In$_{7}$Ag$_{2}$Ca$_{3}$ (space group R$\bar{3}$m, rhombohedral) was studied in r²SCAN, where its spectral width of the indefinite-permittivity range equals 0.00 eV and its mean imaginary part of the interband dielectric function from 800 to 2500 nm equals 43.

Within r²SCAN, Zn$_{4}$Mg$_{3}$Sc (space group I4/mmm, tetragonal) is found to have a spectral width of the indefinite-permittivity range of 0.00 eV and a mean imaginary part of the interband dielectric function from 800 to 2500 nm of 51.